DFT results

## Ba3 Mg4 Zn4 [I-42m], neutral point defect Va_Zn, supercell size: 33 atoms
rev-vdW-DF2 results
density of states N(E) averaged over approximately EF ± 0.4 eV: 0.784 states/eV per atom

## GaGeSe [R-3m], neutral Ga-on-Ge antisite, 24-atom cell, from the pure elements
PBEsol+D3(BJ) results
defect formation energy: 0.53 eV

## iron monoboride (FeB) [Cmcm], point defect Mo_Fe, 1-in-12 replacement
GGA-PBEsol results
remark: doubtful: two programs disagree under PBEsol
energy of substitution: 0.57 eV

## Pb3P2Se6 [P-3]
r²SCAN results
volume: 28.9 Å^3/atom

## AuAlS2 [P42/m]
GGA-PBEsol results
bulk modulus B0: 12 GPa

## Co1 W1 (10-10) surface [P6_3/mmc], 8.3 Å thick film
r²SCAN results
density of states N(E) averaged over approximately EF ± 0.2 eV: 0.972 states/eV per atom

## Mg7 N12 P4 Re1 [P1], intermediate defect pair
GGA-PBEsol results
remark: doubtful: two programs disagree under PBEsol
pair interaction energy E_int (negative values indicate attraction): -2.956 eV

## TaNbCN [P3m1], Sb substituting for Ta (next to 6 C), 1 in 12
HSE results
density of states N(E) averaged over approximately EF ± 0.4 eV: 0.284 states/eV per atom

## Ag1 O8 P3 [C2/m], point defect Cu_Ag, 1-in-4 replacement
r²SCAN results
energy of substitution: 0.36 eV

## full-Heusler MnCo2Ge, point defect Ni_Mn, 1-in-8 replacement
r²SCAN results
unit cell dimension a: 5.682 Å
average distance from the dopant site to its 8 nearest neighbors: 2.425 Å
lattice volume change on a per-atom basis: -0.168 %

## BSi2P [I-42d], Zn substituting for B, 1 in 10
r²SCAN results
unit cell dimension a: 5.000 Å
c-axis lattice parameter: 9.974 Å
average distance from the dopant site to its 4 nearest neighbors: 2.274 Å
lattice volume change on a per-atom basis: 2.522 %

## SrGaAlSe4 [P4/nbm], (101) surface, 9.6 Å film
HSE12 results
remark: doubtful: it includes the strain energy of another functional's geometry
surface energy σ: 0.57 J m⁻²

## Co3 Fe1 Ni8 [P-31m], point defect Cu_Ni (next to 3 Fe and 9 Ni), 1-in-24 replacement
SevenNet-l3i5 (machine-learned potential) results
energy of substitution: 0.22 eV

## ordered Hf0.6Ti0.4S2, point defect Se_S (site 3 of 5) in a sheet, 1-in-20 replacement
HISS results
calculated widest band gap in the vicinity of the Fermi level: 1.790 eV
calculated E_LUMO − E_HOMO: 1.790 eV

## Zr5Sn3P [P63/mcm], As substituting for P, 1 in 4
GGA-PBEsol results
energy of substitution: 0.69 eV

## S5 Sc6 [C2/m]
GGA-PBEsol results
density of states N(E) averaged over approximately EF ± 0.4 eV: 0.484 states/eV per atom
G_VRH: 52.45 GPa
aggregate Young's modulus Y (VRH): 133.4 GPa
ν_VRH: 0.272
longitudinal wave speed cL in a polycrystal: 6.820 km/s
transverse sound velocity vt of the polycrystalline aggregate: 3.819 km/s

## copper germanium sulphide (Cu2GeS3) [Cmc2_1], (1 1 0)-oriented surface, 11.1 Å thick film
GGA-PBEsol results
surface energy σ: 0.43 J m⁻²

## Ag3 Au2 Zn6 [C2/m]
DFT-LDA results
remark: doubtful
density of states N(E) averaged over approximately EF ± 0.4 eV: 0.302 states/eV per atom

## Ba1 Pd1 Si3 (1 0 0) surface [I4mm], 4.4 Å thick film
AM05 results
density of states N(E) averaged over approximately EF ± 0.2 eV: 0.524 states/eV per atom

## L12 PtCu3, point defect Sc_Cu, 1-in-24 replacement
optB86b-vdW results
density of states N(E) averaged over approximately EF ± 0.4 eV: 0.355 states/eV per atom

## Ir1 Mn1 Ni1 V1 [Pmmm], neutral point defect Va_Ni, supercell size: 32 atoms
N12 results
remark: doubtful
density of states N(E) averaged over approximately EF ± 0.4 eV: 1.006 states/eV per atom
spin polarization ratio near the Fermi energy: -14.32 %
net spin magnetic moment per cell: 15.38 Bohr magnetons
maximum spin magnetic moment on a single atom: 2.519 Bohr magnetons

## TaPdTe2 [P21/c], sheet, 2 layers
DFT-LDA results
remark: doubtful
density of states N(E) averaged over approximately EF ± 0.2 eV: 0.458 states/eV per atom

## Pt1 Sn1 Ta6 [Pm-3], neutral point defect Sn_Pt, supercell size: 32 atoms
vdW-DF-cx results
density of states N(E) averaged over approximately EF ± 0.4 eV: 1.023 states/eV per atom

## Mn2 O6 Pb1 [P-31m], vanadium at the manganese position, 1-in-6 replacement
rev-vdW-DF2 results
remark: not the ground state; doubtful: it includes the strain energy of another functional's geometry
energy of substitution: -2.81 eV

## Cd1 Hg6 Se1 Te6 [Imm2], neutral point defect Se_Hg (site 3 of 3), supercell size: 28 atoms, reference: pure elements
GGA-PBEsol results
defect formation energy: 1.38 eV

## Al3 Cu1 Ru2, (010) slab, ~12 Å thick ({110} of the parent cubic lattice), outermost Ru replaced by W
BLYP results
work function: 4.21 eV

## platinum disulphide (PtS2) [Pbca], freestanding sheet, 4L
SCAN+rVV10 results
E_vac − E_CBM: 3.86 eV

## D022 NbPd3 [I4/mmm], point defect Zn_Nb, 1-in-9 replacement
HSE results
energy of substitution: 0.26 eV

## Ti8Fe3CoIn4 [P1]
GGA-PBEsol results
volume: 16.2 Å^3/atom

## NaTl2BiI6 [R3], Pb substituting for Tl (site 1 of 2), 25% Pb
GW (G₀W₀@r²SCAN) results
calculated widest band gap in the vicinity of the Fermi level: 1.637 eV
calculated E_LUMO − E_HOMO: 1.428 eV

## Cd3 Hg1 S5 Zn1 (11-20) surface [R3m], 8.1 Å thick film
PBEsol+D3 results
IP: 5.77 eV

## As1 Cs2 Sb1 Sr2 [P4mm], neutral point defect Va_Cs (14-fold site), supercell size: 24 atoms
r²SCAN results
mean outward NN displacement Δr around the defect: -0.088 Å
largest displacement magnitude among host-lattice atoms: 0.363 Å